Compound; Space group; Functional; Remark; E(lowest non-FM order) − E(FM) [meV per magnetic atom]
CoWO3(SeO4); Pmn2_1; r2SCAN+U+rVV10; -; -9
LiCu3Mn5O12; I2_12_12_1; r2SCAN+U; -; 16
TiIn2Sn; P2/m; r²SCAN; -; -20
GeV2S5; P-4m2; r2SCAN+rVV10; -; -18
CuPdO2; P2/m; r2SCAN+U; -; -16
FeBr2; Pnma; r2SCAN+U+rVV10; -; -21
NaNi3O6; C2/m; r2SCAN+U+rVV10; the magnetic order is undecided; 0.0
Ti5Cu8Ga3; Pm-3m; r²SCAN; -; 24